Computed values

- HfTe5 [Cmcm], at 600 K: r2SCAN+rVV10 phonon thermal conductivity 1.1 W/mK, monoisotopic lattice thermal conductivity 1.1 W/mK, lattice contribution to the thermal conductivity with 100 nm grains 0.91 W/mK, lattice thermal diffusivity (D_lat) 0.88 mm²/s, isochoric heat capacity Cv 1.22 MJ/(m³ K), anharmonic phonon linewidth as a percentage of phonon frequency (weighted by heat capacity) 3.4
- Er2OS2 [P2_1/c]: r²SCAN ε∞ 5.78, ionic contribution to the dielectric constant 10.6, refractive index n 2.40, birefringence Δn 0.087, below-gap reflectance 0.170, electronic polarizability volume 13.7 Å³ per formula unit
- BaYCuS3 [Cmcm], electrons: HSE06 + SOC S at carrier concentration 1e+18 cm⁻³ and T = 300 K -425 μV/K, S at carrier concentration 1e+19 cm⁻³ and T = 300 K -232 μV/K, S at carrier concentration 1e+20 cm⁻³ and T = 300 K -80 μV/K
- Mg2TeSe [P3m1]: r2SCAN+rVV10 Ps 46.8 μC/cm2, ferroelectric switching barrier (upper bound) 90.8 meV atom⁻¹, upper limit on the depth of the polar energy well 90.8 meV atom⁻¹, ideal polarisation reversal field (upper limit) 28.3 MV/cm, energy of the nonpolar reference structure relative to the polar phase 90.8 meV atom⁻¹
- HgWO4 [C2/c]: r²SCAN dNN(W–O) 1.74 Å, dNN(Hg–O) 2.05 Å
- La3InGa2 [P4/mmm]: r²SCAN superconducting Tc for a Coulomb pseudopotential of 0.10 0.17 K, superconducting Tc for a Coulomb pseudopotential of 0.16 0.00 K
- HoNiGe3 [Cmmm]: r²SCAN a-axis resistivity at 300 K 20 μΩ·cm, ρb(300 K) 89 μΩ·cm, resistivity parallel to c at 300 K 24 μΩ·cm
- beta-Sr2SiO4 [P2_1/c]: r²SCAN 1D u_rms(Sr) at 298 K 0.086 Å, 1D u_rms(Si) at 298 K 0.068 Å, 1D u_rms(O) at 298 K 0.100 Å
- HfZr2N3 [P-3m1]: r²SCAN maximum phonon energy 65 meV
- EuVO4 [I4_1/amd]: r²SCAN high-frequency edge of the phonon DOS 937 cm^-1, highest Γ-point LO phonon wavenumber 923 cm^-1, average phonon frequency 371 cm^-1, Debye temperature from the mean phonon frequency 712 K, largest gap in the vibrational density of states (VDOS) 270 cm^-1, ZPE 69.0 meV atom⁻¹
- Ir2Si [Pnma], 600 K: r²SCAN (remark: metallic, and in good metals electrons carry most of the heat; by r2SCAN, their part is 16 W/(m K) at 300 K; the lattice part leaves out scattering by electrons, so may be too high) phonon thermal conductivity 2.8 W/mK, monoisotopic lattice thermal conductivity 2.9 W/mK, lattice contribution to the thermal conductivity with 100 nm grains 2.4 W/mK, lattice thermal diffusivity (D_lat) 0.95 mm²/s, isochoric heat capacity Cv 3.01 MJ/(m³ K), anharmonic phonon linewidth as a percentage of phonon frequency (weighted by heat capacity) 3.4
- Ca3Ge3Mo2O12 [Ia-3d]: r2SCAN+U dNN(Ge–O) 1.76 Å, dNN(Mo–O) 2.13 Å, dNN(Ca–O) 2.42 Å
- ZnTe6O13 [R-3]: r²SCAN static relative permittivity 26
- MgZr(SO4)3 [R3c]: r²SCAN (remark: has imaginary modes) largest ωLO among the polar modes 1341 cm^-1
- BiSiTe3 [P-31m]: HSE06 + SOC intrinsic carrier conc. (T = 300 K) 3.4e+15 cm⁻³, intrinsic carrier conc. (T = 600 K) 3.7e+17 cm⁻³, intrinsic carrier conc. (T = 900 K) 2.8e+18 cm⁻³
- HoPt2In [P6_3/mmc]: r²SCAN pressure shift rate of the highest-frequency vibrational mode 2.9 cm-1/GPa, Grüneisen parameter of the highest-frequency mode 2.23, min. Grüneisen γ (modes ≥ 50 cm-1) 1.2, K0 137 GPa
- Ba3FeS5 [Pnma], 300 K: r2SCAN+rVV10 percentage ratio of third-order to harmonic forces under classical thermal sampling 22, 4ph percentage of the scattering rate of heat-carrying modes 8, coherences' conductivity κC as a percentage of total lattice thermal conductivity 32
- LiSr2CoN2 [P4_2/mnm], 300 K: r²SCAN κL,a 10 W/mK, κph ∥ b 10 W/mK, κ_lat (c axis) 6.6 W/mK
- PrNiGa [Pnma]: r²SCAN plasma energy ħω_p 2.8 eV, root-mean-square Fermi velocity 0.31 ×10⁶ m/s, electron–phonon coupling-weighted log-average phonon energy ħω_log 11 meV, coupling-weighted RMS phonon energy 13 meV, λ⟨(ħω)²⟩ 99 meV², phonon energy ħω where cumulative λ(ω) reaches λ/2 11 meV
- BiInO3 [R3c]: r²SCAN (remark: signs depend on the cell's orientation) bare electronic contribution to r13 0.92 pm/V, bare electronic contribution to r51 0.99 pm/V, bare electronic contribution to r33 0.77 pm/V, bare electronic contribution to r22 0.30 pm/V
- Na6WO6 [R-3], 600 K: r²SCAN percentage ratio of third-order to harmonic forces under classical thermal sampling 28, 4ph percentage of the scattering rate of heat-carrying modes 14, coherences' conductivity κC as a percentage of total lattice thermal conductivity 27
- ilmenite-type LiNbO3 [R-3], positive charge carriers (holes): r2SCAN + SOC S at carrier concentration 1e+18 cm⁻³ and T = 900 K 874 μV/K, S at carrier concentration 1e+19 cm⁻³ and T = 900 K 676 μV/K, S at carrier concentration 1e+20 cm⁻³ and T = 900 K 478 μV/K, S at carrier concentration 1e+21 cm⁻³ and T = 900 K 281 μV/K
- Ba2SnO2Se2 [I4/mmm], 300 K: r²SCAN frequency below which phonons contribute 50% of κL 42 cm^-1, frequency below which phonons contribute 90% of κL 120 cm^-1
- AgZnNi2F8 [C2/m], 300 K: r2SCAN+U frequency below which phonons contribute 50% of κL 73 cm^-1, frequency below which phonons contribute 90% of κL 198 cm^-1
- BaAgScSeS2 [Cmcm]: r²SCAN (remark: without LO-TO splitting) highest phonon wavenumber at q = 0 (without LO–TO splitting) 304 cm^-1
- MgCoCr4O8 [I-4m2]: r2SCAN+U E_f -2.4 eV per atom
- alpha-BaZr(PO4)2, positive charge carriers (holes): HSE06 + SOC S at carrier concentration 1e+18 cm⁻³ and T = 600 K 787 μV/K, S at carrier concentration 1e+19 cm⁻³ and T = 600 K 589 μV/K, S at carrier concentration 1e+20 cm⁻³ and T = 600 K 391 μV/K, S at carrier concentration 1e+21 cm⁻³ and T = 600 K 196 μV/K
- Fe5SiB2 [I4/mcm]: r²SCAN (s11 + s12) at T = 0 K 2.69 1/TPa, elastic compliance constant s13 at T = 0 K -1.17 1/TPa, elastic compliance constant s33 at T = 0 K 4.31 1/TPa
- CrO2F2 [P2_1/c]: r2SCAN+rVV10 r.m.s. amplitude of vibration of fluorine parallel to the a axis at 298 K 0.146 Å, rms displacement of F along the b axis at 298 K 0.135 Å, rms vibrational amplitude of fluorine in the c direction at 298 K 0.114 Å
- MoTeO6 [R-3], positive charge carriers (holes): r2SCAN + SOC S at carrier concentration 1e+18 cm⁻³ and T = 300 K 745 μV/K, S at carrier concentration 1e+19 cm⁻³ and T = 300 K 547 μV/K, S at carrier concentration 1e+20 cm⁻³ and T = 300 K 348 μV/K, S at carrier concentration 1e+21 cm⁻³ and T = 300 K 155 μV/K
- C6H14AgClN2O4 [P2_1/m]: r2SCAN+rVV10 and r2SCAN wavenumber of the most intense infrared band 1049 cm^-1, integrated IR intensity (strongest peak) 567 km/mol, total intensity of the IR-active modes 4606 km/mol, largest ωLO among the polar modes 3480 cm^-1
- NbPSe [Immm]: r²SCAN median phonon energy weighted by contribution to the resistivity at 77 K 17 meV